According to PET-OMat-S (machine-learned potential), K2MnSe2 (space group Ibam, No. 72) (remark: not the ground state) has a bulk modulus of 21 GPa.